SrZrO3 [Pm-3m, no. 221], using the SrTiO3 cell parameters | WC | mean electron effective mass 0.41 m_e